PET-OMat-S+D3(BJ) (machine-learned potential) gives neutral antisite Al on the As sublattice in ordered Ga$_{0.25}$Al$_{0.75}$P$_{0.5}$As$_{0.5}$ (space group P$\bar{4}$m2, No. 115) (32-atom cell, from the pure elements) a formation energy of 3.6 eV.
GGA-PBEsol gives the (001) surface plane of Ag1 Sr8 (space group I4/mmm, No. 139) (8.8 Å film) a surface energy of 0.4 J/m2.
LDA gives Al3 Fe1 Si2 (space group I4cm, No. 108) a density of states within about 0.4 eV of the Fermi level of 0.233 states/eV per atom.
HISS gives the (11$\bar{2}$0) surface plane of Ag1 Au2 Co1 In1 (space group P3m1, No. 156) (4.3 Å film) a magnetic moment of 0.4 μB/atom.
PET-OMAD-S (machine-learned potential) gives In substituting for Zn (site 2 of 5) in Y2AuZn7 (space group C222) (1 in 21) a substitution energy of 0.0 eV.
r²SCAN gives the (100) surface plane of O4 Sn1 V1 (space group I4$_1$md, No. 109) (9.8 Å film) a density of states within about 0.2 eV of the Fermi level of 0.155 states/eV per atom, a spin polarisation near the Fermi level of 99.98 % and a largest spin moment on one atom of 1.436 μB.
HSE gives the (110) surface plane of ordered MgZr$_{0.5}$Ti$_{0.5}$ (space group P4mm, No. 99) (8.4 Å film) a theoretical band gap of 0.0 eV.
GGA-PBEsol gives LuCuAs2 (space group P4/nmm) a density of states within about 0.2 eV of the Fermi level of 0.216 states/eV per atom.